Computed values

With MS0, we obtain for Nb6AlSi2C3 (Cmcm, no. 63) an energy relative to the composition-weighted average of Nb2AlC and Nb2SiC in their P63/mmc forms of 11.77 meV/atom.